Calculated properties

Compound	Symmetry	Case	Theory	Remark	Result
low-density amorphous InGaZnO$_4$ (4.75 g/cm³)	-	O atom (bonded to 3 Zn at 1.84 to 1.96 Å), defect-free, quenched sample 6	r²SCAN	such values missed their lab check; a learned potential made the glass	quadrupole coupling C_Q of ¹⁷O 4.64 MHz; field-gradient asymmetry η 0.45
HfCp2Me2 adsorbed on bare Mo(110)	-	coverage 0.89 per nm², intact	vdW-DF2	the same calculation in r2SCAN+rVV10 missed its lab check; partly dissociated, with a bond stretched by over 18%; at best metastable, as a reacted form is lower in r2SCAN+rVV10	adsorption energy (negative if bound) -0.10 eV
aluminium	Fm$\bar{3}$m, no. 225	in compression along [110], other stresses relaxed	r²SCAN	-	strain energy (at 0.8% compressive strain) 0.4 meV/atom; strain energy (at 2% compressive strain) 2.5 meV/atom; strain energy (at 4% compressive strain) 10.9 meV/atom; strain energy (at 6% compressive strain) 26.9 meV/atom; strain energy (at 8% compressive strain) 52.8 meV/atom; strain energy (at 10% compressive strain) 91.6 meV/atom
wurtzite GaN with Zn on 4.17% of the cation sites and Ta on 2.08% of the cation sites	-	stress-free, one quasi-random Ga45Zn2TaN48 cell	r2SCAN+rVV10	this method missed its lab check	optical permittivity perpendicular to c 5.50; optical permittivity along c 5.69
a-In$_2$O$_3$	-	O atom (bonded to 3 In; 3.66 Å from the defect) at an O vacancy holding one H (charge +1; as H on metal; the missing O was bonded to 3 In; nearest metals In at 2.2 Å, In at 2.2 Å, In at 2.3 Å, In at 3.8 Å and In at 3.8 Å)	LAK on r2SCAN geometries	such values missed their lab check; a learned potential made the glass	quadrupole coupling C_Q of ¹⁷O 4.06 MHz
hydrolytic cleavage of the silicon–carbon bond in Si(CH$_2$SiH$_3$)$_2$F-CH$_2$SiH$_3$ (a molecular model for SiC or SiCO) by H$_3$O⁺ in aqueous acid	-	3 further explicit waters, etchant at 1 mol/L, direct path with no adduct	ωB97M-V/SMD//B3LYP-D4	this method missed its lab check; probably too high, as the hydronium must stay beside the bond	gas-phase electronic part of the Gibbs energy barrier at 25 °C 76.8 kJ/mol; continuum solvation part of the Gibbs energy barrier at 25 °C 36.3 kJ/mol; zero-point part of the Gibbs energy barrier at 25 °C 0.7 kJ/mol; thermal enthalpy part of the Gibbs energy barrier at 25 °C -1.8 kJ/mol; entropic (-TΔS) part of the Gibbs energy barrier at 25 °C 58.9 kJ/mol
Σ75 (7-51)[11-2] symmetric tilt grain boundary in diamond-cubic Si	-	-	HSE06	not checked against measurements	grain boundary energy 0.498 J/m²
removal of NH$_3$ from gaseous SbCl$_3$(NH$_3$) to leave SbCl$_3$	-	-	B2GP-PLYP-D3(BJ)//ωB97X-D3(BJ)	not checked against measurements	bond dissociation energy at 0 K 0.41 eV